Calculated properties

We ran r2SCAN on BaMg3Ni in Pm-3m and found that its unscreened plasma energy of free electrons is 3.35 eV, its lowest plasmon is 9.73 eV, its sunlight absorbed by an opaque piece is 51 %, its daylight through a 10 nm film is 25 % and its mean interband ε2 from 800 to 2500 nm is 12.
We ran r2SCAN on Ba2AuZn3 in Fmmm (remark: metallic, and in good metals electrons carry most of the heat) and found that its bulk over shear modulus is 3.61, its longitudinal sound speed is 2.78 km/s, its transverse sound speed is 1.25 km/s, its mean sound speed is 1.41 km/s, its Debye temperature is 138 K and its minimum lattice thermal conductivity is 0.32 W/(m K).
We ran r2SCAN on ScVRu2 in Fm-3m and found that its electrons per atom (filled shells, Sc 3d) is 1.9, its band centre from the Fermi level (filled shells, Sc 3d) is -2.89 eV, its electrons per atom (filled shells, V 3d) is 3.7, its band centre from the Fermi level (filled shells, V 3d) is -2.58 eV, its electrons per atom (filled shells, Ru 4d) is 7.4 and its band centre from the Fermi level (filled shells, Ru 4d) is -2.95 eV.
We ran r2SCAN on BaMg12Au6 in R-3m and found that its field gradient Vzz (Ba) is 3.80 ×10²¹ V/m², its field gradient's asymmetry (Ba) is 0.00, its quadrupole coupling size (Ba) is 21.7 MHz and its highest NQR line (Ba) is 10.9 MHz.
We ran r2SCAN+rVV10 on PdSbTe in P21/c and found that its states at the Fermi level per eV per atom of its element (Pd 4d) is 0.37, its states at the Fermi level per eV per atom of its element (Sb 5s) is 0.11, its states at the Fermi level per eV per atom of its element (Sb 5p) is 0.38, its states at the Fermi level per eV per atom of its element (Te 5s) is 0.048 and its states at the Fermi level per eV per atom of its element (Te 5p) is 0.43.
When CaAg3Te3 in R-3 is calculated with HSE06, the calculated band gap with spin-orbit coupling is 0.00 eV.
When Pd6Bi2P in Fm-3m is calculated with r2SCAN, the field gradient Vzz (Bi) is 0.00 ×10²¹ V/m² and the field gradient Vzz (P) is 0.00 ×10²¹ V/m².
We ran r2SCAN on YPt3B in P21/m and found that its resistivity times mean free path along worst axis is 53.6 ×10⁻¹⁶ Ω m².